Calculated properties

Q: What does r²SCAN+rVV10 give for C15H10F3N5O2 in P-1?
A: The hole mass along the a-axis is 2.1 m_e.

Q: What does r²SCAN+U give for monoclinic Na3Sc2MoO6 in C2/m, #12?
A: The hole mass along the a-axis is 3.5 m_e and the b-axis hole effective mass is 3.5 m_e.

Q: What does r2SCAN give for carlfriesite (CaTe3O8)?
A: The mh* (12° from a) is 0.60 m_e, the b-axis hole effective mass is 2.2 m_e and the hole effective mass at 12° from the c* axis is 3.4 m_e.

Task: estimate the r²SCAN+rVV10 result for C9H10ClCuNO3P in P-1.
Answer: hole mass along an axis tilted 11° from [1−1−1] 11 m_e, effective hole mass along a direction tilted 26° from the normal to the b–c plane 16 m_e and effective mass of holes at 20° to the b-axis 26 m_e

Q: What does r²SCAN+rVV10 give for triclinic C7H14ClN10O6Pr in P-1, #2?
A: The hole mass along an axis tilted 3° from [1−10] is 9.8 m_e and the effective mass of holes at 5° to the c-axis is 38 m_e.

Q: What does r²SCAN+rVV10 give for TlH2Br3 in C2/c?
A: The hole effective mass at 4° from the c* axis is 1.9 m_e, the b-axis hole effective mass is 2.2 m_e and the mh* (4° from a) is 4.7 m_e.

Q: What does r²SCAN+rVV10 give for AuSBr in P21/c?
A: The hole effective mass at 14° from the c* axis is 1.3 m_e, the b-axis hole effective mass is 1.4 m_e and the mh* (14° from a) is 2.7 m_e.

Q: What does r²SCAN+U give for monoclinic Rb2KUCl8 in P2/m, #10?
A: The hole mass along an axis tilted 9° from [10−1] is 6.8 m_e and the hole mass along an axis tilted 23° from [101] is 22 m_e.

Task: estimate the r²SCAN+rVV10 result for monoclinic K2AlP2S7 in C2/m, #12.
Answer: b-axis hole effective mass 0.58 m_e, hole effective mass at 3° from the c* axis 2.8 m_e and mh* (3° from a) 19 m_e

Task: estimate the r2SCAN result for orthorhombic MgZnPdO4 in Imma, #74.
Answer: hole mass along the a-axis 1.6 m_e, mh* (∥ c) 1.9 m_e and b-axis hole effective mass 5.9 m_e

Task: estimate the r2SCAN result for rhombohedral ScInS2 in R-3m, #166.
Answer: hole effective mass in the ab plane 0.71 m_e and mh* (∥ c) 0.15 m_e

Q: What does r2SCAN give for orthorhombic BaMn2PN in Cmcm, #63?
A: The mh* (∥ c) is 1.2 m_e, the hole mass along the a-axis is 1.2 m_e and the b-axis hole effective mass is 2.7 m_e.

Q: What does r²SCAN+rVV10 give for rhombohedral Sm6US12 in R-3, #148?
A: The hole effective mass in the ab plane is 3.2 m_e and the mh* (∥ c) is 6.7 m_e.

Q: What does r2SCAN give for orthorhombic Li2Si2O5 in Pbcn, #60?
A: The mh* (∥ c) is 6.0 m_e, the hole mass along the a-axis is 6.2 m_e and the b-axis hole effective mass is 6.6 m_e.

Q: What does r²SCAN+rVV10 give for trigonal RbSrLaBr6 in P-31c, #163?
A: The hole effective mass in the ab plane is 15 m_e and the mh* (∥ c) is 2.1 m_e.

Task: estimate the r²SCAN+rVV10 result for triclinic C14H14Br2O2Se in P-1, #2.
Answer: hole mass along an axis tilted 3° from [101] 5.7 m_e, effective hole mass at 10 degrees from the direction perpendicular to the a–c plane 19 m_e and hole mass along an axis tilted 27° from [10−1] 24 m_e